First-principles data

| compound | space group | functional | remark | energy of formation [eV per atom] |
|---|---|---|---|---|
| Bi4SeTe5 | Cm | PET-MAD-S 1.6 (machine-learned potential) | doubtful: it includes the strain energy of another functional's geometry | -0.20 |
| SrLaCuO4 | Cmcm | WC | doubtful: it includes the strain energy of another functional's geometry | -2.31 |